First-principles data

* MgPb4SSe4 (I4/m), at 6 GPa: PBEsol directional harmonic mean hole mass ⟨1/m_h*⟩⁻¹ 0.141 m_0
* CoKCs₂C₆N₆ (No. 225): rSCAN (remark: doubtful) directional harmonic mean hole mass ⟨1/m_h*⟩⁻¹ 6.701 m_0
* corundum-type In₂S₃: BEEF-vdW directional harmonic mean hole mass ⟨1/m_h*⟩⁻¹ 0.738 m_0
* SrHOBr (No. 186), on the lattice of SrHOCl: r2SCAN directional harmonic mean hole mass ⟨1/m_h*⟩⁻¹ 1.450 m_0